Calculated properties

r2SCAN+SOC predicts that Sn(Si) in Au3BaSi in P2_1/m (1-in-6 replacement) has a density of states within about 0.4 eV of the Fermi energy of 0.356 states/eV per atom.
HSE06 predicts that neutral v(Pt) (4-fold site) in Pt3IrBa2Ge4 in P-4m2 (supercell size: 30 atoms) has a density of states within about 0.4 eV of the Fermi energy of 0.393 states/eV per atom.